Computed values

crystal  symmetry  system  method  remark  result
Al2SiTe  I-42d  (110) surface, 14.7 Å film  GGA-PBEsol  -  IP 4.93 eV
ordered Sn1.5Ge2.5C  Imm2, No. 44  (100) surface plane, t_film = 7.7 Å  GGA-PBEsol  -  surface formation energy 0.67 J/m^2
Zr2ZnSi  C2  Hf substituting for Zr (next to 3 Si and 4 Zn), 1 in 14  GGA-PBEsol  -  DOS near EF (about ±0.4 eV) 0.657 states/eV per atom
trinickel silicide  I4/mmm, No. 139  neutral Si-site vacancy, supercell of 32 atoms  r²SCAN+rVV10  doubtful: the average over energy may be far from the value at the Fermi level itself, and can even change the other way  DOS near EF (about ±0.4 eV) 0.951 states/eV per atom
ordered Hf0.75Zr0.25S2  R-3m, No. 166  free-standing 2D crystal, 2 monolayers  LDA  -  IP 6.53 eV
O4Sn2Ti  P42/mbc, No. 135  Na substituting for Sn, 1 of 8 replaced  SCAN  doubtful: it includes the strain energy of another functional's geometry  substitution energy -0.61 eV
Ir3Sn4  R-3m, No. 166  (10-11) surface plane, t_film = 3.6 Å  HSE06  -  DOS near EF (about ±0.2 eV) 0.511 states/eV per atom
C2Hf4N3Ti  Immm, No. 71  P substituting for C, 1 of 6 replaced  r²SCAN  -  substitution energy 1.91 eV